{"formula": "interstitial O near the a-HfO2/a-InGaZn4O7 interface", "case": "within amorphous InGaZn4O7, 1.0 Å off interface 2, attached to 2 O in charge state q = +2, to 2 Hf and 1 Zn in charge state q = -2", "xc": "r2SCAN meta-GGA", "remark": "one site in one model; one charge is only metastable; the glass itself may hold the carrier; the defect moves or rebonds away from this site; the same calculation in HSE06 missed its lab check", "transition level above valence band of amorphous InGaZn4O7 (+1/0) [eV]": -0.14}